Computed values

the gas-phase reaction As(NHMe)3 → AsH(NHMe)2 + HN=CH2 was studied in ωB97M-V//PBE0-D3(BJ) (remark: not checked against measurements), where its one-step enthalpic barrier at 298 K equals 225.9 kJ/mol, its ΔG‡ (298 K, 1 bar), one step equals 227 kJ/mol, its ΔG‡ (500 K, 1 bar), one step equals 227 kJ/mol and its ΔG‡ (700 K, 1 bar), one step equals 228 kJ/mol.

the gas-phase abstraction AlH(CH3)2 + NH2 → Al(CH3)2 + NH3 was studied in CCSD(T)//ωB97X-D3(BJ) (remark: the same calculation in ωB97M-V missed its lab check on activation energies; the saddle lies below the separated products), where its enthalpy of activation at 298 K (doublet pathway, from separated reactants) equals -93.7 kJ/mol.

the gas-phase reaction SeH(OSiMe3) → Se + SiMe3(OH) was studied in r2SCAN-D4//PBE0-D3(BJ) (remark: not checked against measurements; the products need a change of spin), where its one-step enthalpic barrier at 298 K equals 161.4 kJ/mol.

the gas-phase reaction IrHF5 → IrF4 + HF was studied in ωB97M-V//PBE0-D3(BJ) (remark: not checked against measurements; a lower saddle may have been missed), where its one-step enthalpic barrier at 298 K equals 66.8 kJ/mol, its ΔG‡ (298 K, 1 bar), one step equals 63 kJ/mol, its ΔG‡ (500 K, 1 bar), one step equals 61 kJ/mol and its ΔG‡ (700 K, 1 bar), one step equals 58 kJ/mol.

the gas-phase reaction GeH₄ + HCOOH → GeH₃OCHO + H₂ was studied in PW6B95-D3(BJ)//ωB97X-D3(BJ) (remark: the same calculation in ωB97M-V missed its lab check on activation energies), where its enthalpy of the singlet transition state relative to the separated reactants at 298 K equals 149.1 kJ/mol.

Within r2SCAN-D4//PBE0-D3(BJ), the gas-phase reaction B(NEtMe)3 + H2O → B(NEtMe)2(OH) + HNEtMe (remark: not checked against measurements; the barrier from the reactants' complex may be much higher) is found to have a ΔH^‡ at 298 K for one step, referenced to isolated reactants of 89.9 kJ/mol.

Within ωB97M-V//ωB97X-D3(BJ), vapor-phase SiH₂ insertion into a bond of Ta(CH₃)₃Cl₂ producing Ta(SiH₂CH₃)(CH₃)₂Cl₂ (remark: this method missed its lab check on activation energies; a lower saddle may exist) is found to have an enthalpy of the singlet transition state relative to the separated reactants at 298 K of 10.9 kJ/mol.

the gas-phase reaction between AlH(CH₃)₂ and CH₃ yielding Al(CH₃)₂ and CH₄ by abstraction was studied in ωB97M-V//ωB97X-D3(BJ) (remark: this method missed its lab check on activation energies), where its enthalpy of activation at 298 K (doublet pathway, from separated reactants) equals 9.4 kJ/mol.

the gas-phase silylation CuCl + SiHCl3 → Cu(SiCl3) + HCl was studied in PBE0-D3(BJ)//ωB97X-D3(BJ) (remark: not checked against measurements), where its enthalpy of the singlet transition state relative to the separated reactants at 298 K equals 76.2 kJ/mol.

the gas-phase reaction SiH3(nBu) → SiH4 + C4H8 (C4H8: 1-butene) was studied in PBE0-D3(BJ) (remark: not checked against measurements), where its one-step enthalpic barrier at 298 K equals 297.8 kJ/mol and its one-step activation entropy at 298 K and 1 bar equals -12 J/(mol K).

the gas-phase reaction GeH4 + H2O → GeH3(OH) + H2 was studied in PBE0-D3(BJ) (remark: not checked against measurements; the barrier from the reactants' complex may be much higher), where its ΔH^‡ at 298 K for one step, referenced to isolated reactants equals 184.9 kJ/mol and its activation entropy ΔS‡ at 298 K and 1 bar, elementary step, referenced to the isolated reactants equals -118 J/(mol K).

Within PBE0-D3(BJ)//ωB97X-D3(BJ), the gas-phase oxidative addition Ru(Me-amd)2(CO) + NH3 → RuH(Me-amd)2(NH2)(CO) (Me-amd: N,N'-dimethylacetamidinate) (remark: the same calculation in ωB97M-V missed its lab check on activation energies) is found to have an enthalpy of the singlet transition state relative to the separated reactants at 298 K of 86.2 kJ/mol.